Calculated properties

With PBE+D3(BJ), we obtain for NaSbTe2 in R-3m, no. 166 (+1.2% uniaxial strain along [0001]) an electron band mass of 0.13 m0.
Calculations on K4CdP2 in R-3m with HSE06@PBE yield a calculated electronic band gap of 1.46 eV.